Computed values

With MS2, we obtain for Ga₂Ru (Fddd) a volume of 13.8 Å³ per atom. With optB88-vdW, we obtain for AgPdSc (Cmcm) a computed band gap of 0.00 eV. Calculations on V5RuGa2 (P-4m2) with optB86b-vdW yield a volume of 13.3 Å³ per atom. Calculations on tetragonal rutile vanadium dioxide (under 4.5 GPa) with PBEsol+DMFT yield a computed band gap of 0.00 eV. As measured, VO2 (P21/c) at ambient pressure has a band gap of 0.6 eV. Calculations on WY₂N₄ (Fddd) with DFT (LDA) yield a volume of 14.3 Å³ per atom. With r²SCAN+SOC, we obtain for BiMoAs (C2/m) a volume of 23.5 Å³ per atom. Calculations on Mg₂Mn₃STe₄ (R3m) with SevenNet-l3i5 (machine-learned potential) (remark: not the ground state) yield a bulk modulus of 39 GPa. Calculations on Ca₆SSe₅ (C2/m) with r²SCAN+D4 yield a hole mass (harmonic mean over directions) of 0.445 m_e.